Computed values

rev-vdW-DF2 predicts that Si4C3Ge (space group Pmm2) (at 4 GPa) has a lattice constant a of 2.794 Å, a lattice constant b of 3.001 Å, a lattice constant c of 12.49 Å, a density of 3.503 g/cm³, a mean distance to the nearest neighbour of 1.953 Å and a shortest distance from Si to its first shell of neighbours of 1.817 Å.
SevenNet-l3i5 (machine-learned potential) predicts that CsCl-type LiPd (space group Pm-3m) has a bulk modulus of 61 GPa.